According to r2SCAN+rVV10 with HSE06 band edges, Fd-3m YNi2(110) on P21/m HfS3(001) (remark: this method failed a lab check: a barrier's change between two metals on one substrate) has an E_c − E_F at the interface of 0.387 eV and an E_F − E_v at the interface of 1.55 eV.